* CdPbSeTe(11$\bar{2}$0) surface (P3m1), 9.2 Å film: GGA-PBEsol electron affinity 3.52 eV